DFT results

Compound & System & Theory & Remark & Result \\
\hline
amorphous HfSiO4 & one N2 molecule, at one cell's bottleneck, in a ring of 1 Hf, 5 Si and 6 O atoms, centred 1.87 Å from the nearest atom of the undisturbed glass, closest contact N to O 2.42 Å & rev-vdW-DF2 on r2SCAN+rVV10 geometries & not checked against measurements; a learned potential made the glass & overall permeation barrier along the optimal minimum-energy path (MEP) through the glass, referenced to the isolated gas species 1.92 eV; energy barrier for diffusion along the easiest path through the glass (highest point minus lowest-energy site) 1.82 eV \\
amorphous SiO$_2$ (low density) & one H2 molecule & PBE0-D3(BJ) on r2SCAN+rVV10 geometries & not checked against measurements; the glass is a bond-switching model; in some cells the top is approximate, as no saddle converged, or one of the path's saddles is unconfirmed, so the barrier may be too low & overall permeation barrier along the optimal minimum-energy path (MEP) through the glass, referenced to the isolated gas species (5-cell median) -0.08 eV; median migration energy E$_m$ of 5 model cells (deepest site to the peak of the lowest-barrier path across the glass) 0.06 eV \\
a-SiC:H with 42 at.% H (modeled as Si$_{40}$C$_{44}$H$_{60}$) & one CH4 molecule, at the migration bottleneck of one glass model, centred 1.55 Å from the nearest atom before gas insertion, tightest contact 1.59 Å from guest H to host H & r2SCAN+rVV10 & not checked against measurements; the glass is a bond-switching model & overall permeation barrier along the optimal minimum-energy path (MEP) through the glass, referenced to the isolated gas species 1.62 eV; energy barrier for diffusion along the easiest path through the glass (highest point minus lowest-energy site) 1.54 eV; permeation-barrier zero-point correction ΔE$_{ZPE}$ 0.13 eV \\
silicon (amorphous, hydrogenated, 10 at.% H, cell formula H$_{12}$Si$_{108}$) & one CO molecule & PBE0-D3(BJ) on r2SCAN+rVV10 geometries & not checked against measurements; a learned potential made the glass; for the intact gas, which may also react with the glass; may be too low, as a cell with no path isn't counted; in some cells the gas is partly an ion, which semilocal DFT favours & overall permeation barrier along the optimal minimum-energy path (MEP) through the glass, referenced to the isolated gas species (2-cell median) 1.76 eV; median migration energy E$_m$ of 2 model cells (deepest site to the peak of the lowest-barrier path across the glass) 1.69 eV \\
amorphous SiBCN with 8% H (modelled as Si28B24N54C8H10) & one N2 molecule, at one cell's bottleneck, in a ring of 5 Si, 2 B and 7 N atoms, centred 1.59 Å from the nearest atom of the undisturbed glass, closest contact N to H 1.93 Å & rev-vdW-DF2 on r2SCAN+rVV10 geometries & not checked against measurements; the glass is a bond-switching model; for the intact gas, which may also react with the glass & overall permeation barrier along the optimal minimum-energy path (MEP) through the glass, referenced to the isolated gas species 1.39 eV; energy barrier for diffusion along the easiest path through the glass (highest point minus lowest-energy site) 1.75 eV \\
fluorosilicate glass (SiOF) with 7% F (modelled as Si36F8O68) & one triplet O2 molecule & r2SCAN on r2SCAN+rVV10 geometries & not checked against measurements; the glass is a bond-switching model; the search can miss sites where the gas takes an electron or reacts; in some cells the top is approximate, as no saddle converged & overall permeation barrier along the optimal minimum-energy path (MEP) through the glass, referenced to the isolated gas species (5-cell median) 0.52 eV; median migration energy E$_m$ of 5 model cells (deepest site to the peak of the lowest-barrier path across the glass) 0.62 eV \\
organosilicate glass (SiCOH) with two methyl groups to three Si (modelled as Si27C18O45H54) & one Kr atom, at one cell's bottleneck, centred 1.78 Å from the nearest atom of the undisturbed glass, closest contact Kr to H 2.72 Å & rev-vdW-DF2 on r2SCAN+rVV10 geometries & not checked against measurements; the glass is a bond-switching model; one of the path's saddles is unconfirmed, so the barrier may be too low & overall permeation barrier along the optimal minimum-energy path (MEP) through the glass, referenced to the isolated gas species 0.35 eV; energy barrier for diffusion along the easiest path through the glass (highest point minus lowest-energy site) 0.56 eV \\
a-SiCN:H (39 at.% H, Si$_{36}$N$_{22}$C$_{28}$H$_{54}$) & one N2 molecule, closest guest–host pair N···H at 2.41 Å, in one cell's bottleneck centred 1.78 Å from the nearest atom of the glass without the guest & PBE0-D3(BJ) on r2SCAN+rVV10 geometries & not checked against measurements; the glass is a bond-switching model; the top is approximate, as no saddle converged & overall permeation barrier along the optimal minimum-energy path (MEP) through the glass, referenced to the isolated gas species 0.13 eV; energy barrier for diffusion along the easiest path through the glass (highest point minus lowest-energy site) 0.39 eV \\